Simulation summary

Q: What does HSE give for L12-ordered Pd3Co?
A: The density of states within about 0.2 eV of the Fermi level is 0.526 states/eV per atom, the spin polarisation near the Fermi level is -63.39 % and the largest spin moment on one atom is 2.625 μB.
When Pd3Co (phase not stated) is measured, the ordered moment is 2 μB (for Co, neutron diffraction).

Q: What does HSE03+SOC give for Ti2MoRu (space group P4/mmm)?
A: The density of states within about 0.2 eV of the Fermi level is 0.705 states/eV per atom and the mean Fermi velocity is 5.159 10⁵ m/s.

Task: estimate the mBEEF result for Sn2Sc6N (space group No. 225).
Answer: density of states within about 0.2 eV of the Fermi level 1.082 states/eV per atom

Q: What does WC give for HfNbO4 (space group I-4m2) (at 12 GPa)?
A: The density of states within about 0.2 eV of the Fermi level is 0.682 states/eV per atom.

Task: estimate the WC result for GaZnHfSc (space group No. 99).
Answer: density of states within about 0.2 eV of the Fermi level 0.374 states/eV per atom and mean Fermi velocity 2.774 10⁵ m/s

Task: estimate the r²SCAN-L result for MoHf2SiC4 (space group No. 156).
Answer: density of states within about 0.2 eV of the Fermi level 0.293 states/eV per atom

Q: What does MGGAC give for Al3Au2Y (space group No. 191)?
A: The density of states within about 0.2 eV of the Fermi level is 0.236 states/eV per atom.

Task: estimate the HSE result for WTa3CN3 (space group No. 6).
Answer: density of states within about 0.2 eV of the Fermi level 0.035 states/eV per atom

Q: What does GGA-PBEsol give for CuRh2Ir2 (space group No. 8) (at a pressure of 10 GPa)?
A: The density of states within about 0.2 eV of the Fermi level is 0.930 states/eV per atom.

Q: What does optB88-vdW give for GaTiSr2N (space group No. 123)?
A: The density of states within about 0.2 eV of the Fermi level is 0.579 states/eV per atom, the spin polarisation near the Fermi level is 46.51 % and the largest spin moment on one atom is 0.809 μB.

Q: What does GGA-PBEsol give for HfTiSi (space group Ima2)?
A: The density of states within about 0.2 eV of the Fermi level is 0.479 states/eV per atom, the shear modulus (Hill average) is 102.1 GPa, the Young's modulus (Hill average) is 248.7 GPa, the Drude plasma energy (mean over directions) is 3.179 eV, the resistivity times mean free path, ρλ (mean over directions) is 18.87 10⁻¹⁶ Ω m² and the energy relative to the P-62m structure is 73.25 meV/atom.

Q: What does PBEsol+SOC give for SnLaMg (space group No. 194)?
A: The density of states within about 0.2 eV of the Fermi level is 0.641 states/eV per atom.